With DFT (PBEsol), we obtain for cubic perovskite strontium ferrate(IV) a density of states within about 0.2 eV of the Fermi level of 0.232 states/eV per atom, a spin polarisation near the Fermi level of -30.63 % and a largest spin moment on one atom of 2.720 μB. In experiments on it, the ordered moment is 2.7 μB (cubic perovskite, for Fe, 77 K, stoichiometric, helical order).

With rSCAN, we obtain for AlAsGa6Sb6 (space group R3m) (at 2 GPa) a density of states within about 0.4 eV of the Fermi level of 0.044 states/eV per atom.

With SevenNet-0 (machine-learned potential), we obtain for La2NiSn (space group Pnma) (remark: doubtful: it relaxed to a cell whose proportions differ from the given one's by over 8%) an energy of formation of -0.62 eV per atom.

With r2SCAN+D3(BJ)-ATM, we obtain for AlGaS4Sr (space group P4/nbm) a mean electron mass of 0.39 electron masses.